With HISS, we obtain for a (0 1 0) slab of Ag2IrZn8 (space group Immm, #71) (thickness t = 10.1 Å) an electron work function of 4.46 eV. Calculations on a (1 1 0) slab of Cl6Cs2MnTl (space group Fm-3m, #225) (thickness t = 11.2 Å) with DFT (PBEsol) yield an electron work function of 5.07 eV.